First-principles data

At the PET-MAD-S 1.6 (machine-learned potential) level, MgSnCTe (R3m) shows a B_0 of 42 GPa.
At the PBEsol level, Sc2GaAl2N5 (R-3m) shows a B_0 of 231 GPa.
According to PET-MAD-S 1.6 (machine-learned potential), KYCdN2 (P-4m2) has a B_0 of 43 GPa.
According to PET-OMAD-S (machine-learned potential), LaAgPbSb (P4/nmm) has a B_0 of 58 GPa.